| formula | system | method | remark | result |
|---|---|---|---|---|
| (2,4-dimethylpentadienyl)(ethylcyclopentadienyl)ruthenium adsorbed on amorphous SiO2 with 4.1 OH per nm² | undissociated, 0.69 molecules/nm² | r2SCAN+rVV10 | this method missed its lab check; one small patch, and a learned potential made the glass; the surface is metastable, as it has a lower form | E_ads (negative for stable adsorption) -1.25 eV |
| β-Si3N4(0001) surface bearing 6.0 OH and 6.0 NH per nm², with adsorbed F2 | undissociated, 0.67 molecules/nm² | HSE06-D3//r2SCAN+rVV10 | not checked against measurements; the surface is metastable, as it has a lower form; at best metastable, as a reacted form is lower in r2SCAN+rVV10 | E_ads (negative for stable adsorption) -0.04 eV |
| PF3(ads) on Rh(111) | - | optB88-vdW//rev-vdW-DF2 | the same calculation in rev-vdW-DF2 missed its lab check | adsorption energy (negative values indicate binding) -1.81 eV; ΔE_f (vs. HF(g), PH3(g), H2(g)) -3.35 eV |
| H2 adsorbed on the Ir(111) surface precovered with 5.8 × 10^14 O atoms/cm² | surface cell area 1.03 nm² | optB88-vdW//rev-vdW-DF2 | the same calculation in rev-vdW-DF2 missed its lab check on clean surfaces; a stray imaginary mode, so a lower structure may lie near; an adsorbed state may be short-lived; only a state on top of the layer, and a chemisorbed one may have been missed | adsorption energy (negative values indicate binding) 0.05 eV |
| SiH2(NHtBu)2 adsorbed on bare C54-TiSi2(001) | coverage 0.64 per nm², intact | r2SCAN+rVV10 | not checked against measurements; the thin slab distorts; the surface is metastable, as it has a lower form; at best metastable, as a reacted form is lower in r2SCAN+rVV10 | E_ads (negative for stable adsorption) -1.60 eV |
| HfCl4 adsorbed on GaN(0001), with NH2 on three in four of the top Ga atoms and NH3 on the rest | coverage 0.95 per nm², intact | HSE06-D3//r2SCAN+rVV10 | not checked against measurements; the slab has an unscreened polarization field | E_ads (negative for stable adsorption) -1.95 eV |
| Ir(acac)(CO)2 adsorbed on Si-terminated IrSi(011) (axes b < a < c) precovered with 6.4 Cl per nm² | 1.57 nm² cell, acac: acetylacetonate | optB88-vdW//rev-vdW-DF2 | the same calculation in rev-vdW-DF2 missed its lab check on clean surfaces; the surface itself rearranges; the layer rearranges into a higher form than its reference, and a lower one may exist | adsorption energy (negative values indicate binding) -1.32 eV; change in adsorption energy relative to the clean surface (positive = weaker binding) 1.32 eV |
| N2H4 adsorbed on bare W(110) | coverage 0.88 per nm², intact | r2SCAN+rVV10 | this method missed its lab check | E_ads (negative for stable adsorption) -2.04 eV |